First-principles data

amorphous sp²-bonded BN, reaction B-N + H2S → B-SH + H-N of one molecule with one B-N bond, at one 1.41 Å bond picked for a low transition state, with the attacked B bonded to 3 N, and the leaving N to 3 B at angles of 112° and 123° to the bond, with the molecule beside it, before it reacts | r2SCAN+rVV10 (remark: the glass is a bond-switching model) | B···N separation of the attacked centre and the leaving atom 1.41 angstrom | B–S distance (attacked atom to the molecule's S) 3.65 angstrom | distance between the S of the molecule and the transferred H 1.35 angstrom | distance between the leaving N and the transferred H 2.90 angstrom